formula & space group & case & functional & result \\
\hline
HfNiGe2 & Pmn21 & -3% biaxial strain in the (100) plane & WC & average DOS within approximately ±0.2 eV of the Fermi level 0.384 states/eV per atom \\
In3AuAl3Ge2 & P-62m, hexagonal & -1.2% biaxial strain in the (10-10) plane & r2SCAN+SOC & calculated energy gap 0.00 eV \\